Within HSE06, Ca3AsN (Pnma) is found to have a theoretical smallest valence-to-conduction band separation at the same k-point of 1.68 eV.
The (010) surface of NiS2 (Pnnm) was studied in r²SCAN, where its surface energy γ equals 0.6 J/m².